First-principles data

At the HSE06-D3(BJ)//r²SCAN+rVV10 level, the reaction O-H* + SiMe3Cl + pyridine → O-SiMe3* + pyridine·HCl (first ligand exchange) on SiO₂(101) surface (α-cristobalite) bearing 4.9 OH/nm² as single silanols (1.63 nm² cell) (remark: not checked against measurements) shows a ΔE_coads, both molecules before reaction, negative means bound of -1.55 eV, an E_rxn (separated products vs. separated reactants) of -0.79 eV, a reaction energy at the most stable site found, from separated reactants to separated products of -0.89 eV, a reaction energy to the adsorbed product state, referenced to the separated reactants, before desorption of -1.73 eV and a desorption energy of the gas-phase product of 0.94 eV.